DFT results

## polar orthorhombic (Pca21) HfO2 with In on 3.12% of the cation sites and Ta on 3.12% of the cation sites, stress-free, one quasi-random Hf30InTaO64 cell
r2SCAN+rVV10 results
remark: not checked against measurements
K_VRH: 226 GPa
G_H: 119 GPa

## polar o-phase of HfO2 (Pca2_1) with Si substituting 3.12% of the cations and 3.12% of the O sites left vacant without charge compensation, σ = 0, single SQS configuration, Hf31SiO62
LDA results
remark: not checked against measurements
K_VRH: 226 GPa
G_H: 112 GPa

## Y,Gd-codoped polar orthorhombic (Pca2_1) Hf0.5Zr0.5O2 with Y on 6.25% and Gd on 6.25% of the cation sites and compensating vacancies on 3.12% of the O sites, σ = 0, single SQS configuration, Hf14Zr14Y2Gd2O62
LDA results
remark: not checked against measurements
K_VRH: 221 GPa
G_H: 90 GPa

## HfO2 (polar orthorhombic, Pca2_1) with Zr on 25% of cation sites, dopants filling adjacent cation planes in turn, the planes perpendicular to the orthorhombic c axis of the polar phase, no external stress, supercell composition Hf24Zr8O64
r2SCAN+rVV10 results
remark: not checked against measurements
K_VRH: 226 GPa
G_H: 119 GPa

## polar orthorhombic Hf0.5Zr0.5O2 (Pca2₁) with N on 6.25% of anion sites, charge-compensated by vacancies on 3.12% of O sites, σ = 0, single SQS configuration, Hf16Zr16O58N4
HSE06 results
remark: not checked against measurements
K_VRH: 213 GPa
G_H: 102 GPa

## Pca2₁ Hf0.5Zr0.5O2 with Ca on 6.25% and Nb on 12.5% of the cation sites, σ = 0, single SQS configuration, Hf13Zr13Nb4Ca2O64
PBEsol results
remark: not checked against measurements
K_VRH: 197 GPa
G_H: 99 GPa

## polar orthorhombic (Pca21) ZrO2 with Ge on 3.12% of the cation sites, stress-free, one quasi-random Zr31GeO64 cell
r2SCAN+rVV10 results
remark: not checked against measurements
K_VRH: 202 GPa
G_H: 103 GPa

## polar orthorhombic (Pca21) ZrO2 with Sc on 6.25% of the cation sites and V on 6.25% of the cation sites, stress-free, one quasi-random Zr28Sc2V2O64 cell
r2SCAN+rVV10 results
remark: not checked against measurements
K_VRH: 177 GPa
G_H: 86 GPa

## ZrO2 with the monoclinic P21/c structure, Ca acceptors on 9.38% of the cation sublattice, O-site vacancies (4.69%) providing charge compensation, σ = 0, single SQS configuration, Zr29Ca3O61
r2SCAN+rVV10 results
remark: not checked against measurements
K_VRH: 190 GPa
G_H: 81 GPa

## polar o-phase of ZrO2 (Pca2_1) with Sn substituting 6.25% of the cations and 1.56% of the O sites left vacant without charge compensation, σ = 0, single SQS configuration, Zr30Sn2O63
r2SCAN results
remark: not checked against measurements
K_VRH: 182 GPa
G_H: 97 GPa

## m-phase ZrO2 (P21/c) containing scandium at 6.25% and tantalum at 6.25% of all cations, σ = 0, single SQS configuration, Zr28Sc2Ta2O64
r2SCAN+rVV10 results
remark: not checked against measurements
K_VRH: 170 GPa
G_H: 93 GPa

## polar orthorhombic (Pca21) HfO2 with Ca on 3.12% of the cation sites and Nb on 6.25% of the cation sites, stress-free, one quasi-random Hf29Nb2CaO64 cell
HSE06 results
remark: not checked against measurements
K_VRH: 209 GPa
G_H: 114 GPa

## polar orthorhombic (Pca21) Hf0.5Zr0.5O2 with Gd on 6.25% of the cation sites, Sc on 6.25% of the cation sites and compensating vacancies on 3.12% of the O sites, stress-free, one quasi-random Hf14Zr14Gd2Sc2O62 cell
r2SCAN results
remark: not checked against measurements; the polar phase is strongly distorted
K_VRH: 198 GPa
G_H: 86 GPa

## monoclinic HfO2 (P21/c) with uncompensated O vacancies on 4.69% of O sites, no external stress, supercell composition Hf32O61
r2SCAN+rVV10 results
remark: not checked against measurements
K_VRH: 175 GPa
G_H: 100 GPa

## polar orthorhombic (Pca21) ZrO2 with Pb on 9.38% of the cation sites and compensating vacancies on 4.69% of the O sites, stress-free, one quasi-random Zr29Pb3O61 cell
PBEsol results
remark: not checked against measurements
K_VRH: 154 GPa
G_H: 78 GPa

## polar orthorhombic (Pca21) ZrO2 with Al on 6.25% of the cation sites, Ge on 3.12% of the cation sites and compensating vacancies on 1.56% of the O sites, stress-free, one quasi-random Zr29Al2GeO63 cell
r2SCAN results
remark: not checked against measurements; the polar phase is strongly distorted
K_VRH: 189 GPa
G_H: 77 GPa